Calculated properties

compound, symmetry, system, functional, remark, result
Ag2CuAl4, R3m, -, EAM (force field), doubtful: it relaxed to a cell whose proportions differ from the given one's by over 8%, polycrystalline shear modulus in the Voigt-Reuss-Hill approximation 32.88 GPa; modulus of elasticity (Hill average) 89.44 GPa; c11 169.8 GPa; c12 90.00 GPa; c13 76.06 GPa; c33 141.4 GPa
Zn3Hg2S4Te, Imm2, -, PET-OMat-S (machine-learned potential), -, volume per atom 24.4 A^3/atom
Ir5CoAl4, P4/mmm, 5 GPa, r²SCAN, -, magnetization M 0.28 μB per atom
TiMoIr2Co4, Cmmm, -, SevenNet-l3i5 (machine-learned potential), -, polycrystalline shear modulus in the Voigt-Reuss-Hill approximation 72.79 GPa; modulus of elasticity (Hill average) 193.9 GPa; Poisson's ratio (Hill) 0.332; polycrystalline P-wave velocity 4.821 km/s; transverse sound velocity v_t of the polycrystalline aggregate 2.417 km/s; Debye temperature from elastic constants 345.7 K
Cs4CrSiBr12, R-3m, -, r2SCAN+rVV10, -, magnetization M 0.15 μB per atom
Ba2CuSi2O7, P-421m, at 4 GPa, GGA-PBEsol, -, calculated E_gap 0.37 eV
MgAlB4, P6/mmm, -, r2SCAN+D3(BJ), doubtful: it includes the strain energy of another functional's geometry, enthalpy of formation -0.20 eV per atom
NbMoSe4, Cmm2, -, r2SCAN+rVV10, -, enthalpy of formation -0.86 eV per atom
Ga2AlPS3, Cm, -, GGA-PBEsol, -, lowest zone-center optical phonon frequency (negative if imaginary) 70.08 cm^-1
Zn2GaMg, Pmma, [001] axis strained uniaxially by -2%, HSE, -, volume per atom 16.9 A^3/atom
Co7Cu, Fm-3m, -, revTPSS, -, magnetization M 1.52 μB per atom
Cs2UO2Cl4, C2/m, biaxially strained by +1.5% in the (010) plane, r²SCAN, -, static dielectric constant ε_0 6.4
KCO2H, Cmcm, biaxially strained by -1% in the (100) plane, r²SCAN, -, median energy of optical transitions 13.11 eV; E_strained − E_unstrained 0.490 meV per atom; average in-plane stress (σ_xx + σ_yy)/2 (tensile > 0) -0.332 GPa
TiV6Mn2, C2/m, -, HSE, -, enthalpy of formation 0.17 eV per atom
CrIBr2, C2, spin-unpolarized, r2SCAN+rVV10, -, volume per atom 26.5 A^3/atom
NpNi2Si2, I4/mmm, biaxially strained by +1.5% in the (110) plane, GGA-PBEsol, "doubtful: the average over energy may be far from the value at the Fermi level itself, and can even change the other way", average DOS within approximately ±0.4 eV of the Fermi level 1.665 states/eV per atom
Ca2CoZnO6, C2/m, cell parameters taken from Ca2IrZnO6, GGA-PBEsol, -, average DOS within approximately ±0.2 eV of the Fermi level 0.652 states/eV per atom; spin polarisation near the Fermi level -95.60 %; highest spin moment of any atom 1.468 Bohr magnetons
Ti4Co3IrBi4, P-43m, -, HSE, -, calculated minimum direct band gap 0.879 eV; median energy of optical transitions 3.679 eV
TaMo, Fd-3m, -, rev-vdW-DF2, -, bulk elastic modulus 232 GPa
Hf6Ga2Si, P4/mmm, -, GGA-PBEsol, -, reflectance (589 nm) 56.38 %; refractive index n (λ = 589 nm) 3.609; extinction coefficient κ (λ = 589 nm) 3.442; refractive index n (λ = 193 nm) 1.301; extinction coefficient κ (λ = 193 nm) 2.317
CuNbMo14, Cmmm, at 8 GPa, r²SCAN, -, volume per atom 15.2 A^3/atom
MgV2S4, Imm2, at 4 GPa, PET-MAD-S 1.6 (machine-learned potential), -, volume per atom 16.1 A^3/atom
Hg2Cd2S2TeSe, P1, -, PET-OMAD-S (machine-learned potential), -, bulk elastic modulus 51 GPa
BaSrMg2In6, C222, biaxially strained by -1.5% in the (001) plane, PET-OMat-S (machine-learned potential), -, E_strained − E_unstrained 2.845 meV per atom; average in-plane stress (σ_xx + σ_yy)/2 (tensile > 0) -1.055 GPa